DFT results

Task: estimate the PBEsol on HSE06 geometries result for the (H_i–B_Ga) defect complex in zinc blende gallium monoarsenide (charge 0, spin 1/2, about C3v symmetry, nucleus: As with 1 H at 2.02 Å and 3 Ga at 2.42 to 2.43 Å, with the most spin) (remark: the isotropic part lacks core polarization; in a test radical the isotropic part was over 25% off the all-electron value).
Answer: isotropic part of the ⁷⁵As hyperfine interaction 184 MHz and ⁷⁵As anisotropic HFCC (A∥ − A_iso)/2 175 MHz